With PBEsol, we obtain for Y<sub>3</sub>Sc<sub>2</sub>Al<sub>3</sub>O<sub>12</sub> garnet a formation energy of -3.5 eV per atom.
With B3LYP, we obtain for Dy2S3 (Pnma) a formation energy of -2.3 eV per atom.